Simulation summary

Q: What does r2SCAN meta-GGA give for the 237Np Mössbauer spectrum of Np2Ti2O5S2 in I4/mmm?
A: The δIS (Np, rel. to NpAl2) is 22 mm/s.

Task: estimate the r2SCAN meta-GGA result for recoil-free γ-ray resonance absorption by neptunium-237 in Fr2NpO2Br4 in P2_1/c.
Answer: δIS (Np, rel. to NpAl2) -42 mm/s

Q: What does r2SCAN meta-GGA give for the 237Np Mössbauer spectrum of NpHfN2Te in P21/m?
A: The δIS (Np, rel. to NpAl2) is -9 mm/s.

Task: estimate the r2SCAN meta-GGA result for the 237Np Mössbauer spectrum of YNpAs2 in P4/mmm.
Answer: δIS (Np, rel. to NpAl2) 16 mm/s